Formula; Case; Functional; Remark; Solute segregation energy ΔE_seg referenced to a bulk-like site in Si [eV]; Dopant energy at the interface relative to that in bulk NiSi₂ [eV]; Partitioning energy (bulk NiSi₂ minus bulk Si) [eV]; Schottky barrier height change for electrons relative to the clean interface [eV]
N in place of Si at the interface of NiSi2(111) on Si(111), type B; 1.95×10¹⁴ per cm²; DFT-r2SCAN; "another sort of site lies lower; an idealized interface; this method failed its lab check"; -0.16; -0.83; 0.67; -0.03